DFT results

HSE06 ΔSCF on r2SCAN geometries gives an O atom (neighbours Zn at 1.96 Å (which has 5 O), Zn at 1.97 Å (4 O), In at 2.13 Å (6 O), In at 2.25 Å (6 O)) in amorphous In-Zn oxide (In:Zn = 1:2) (defect-free, quenched sample 5) (remark: not checked against measurements; a learned potential made the glass) a ΔEB(O 1s) with respect to the pristine-film O average of -0.48 eV.